Crystal, Space group, Functional, Remark, Highest zone-center phonon [cm⁻¹]
Zn₃Se₂Te, No. 164, PBE+D3(BJ), without LO-TO splitting, 178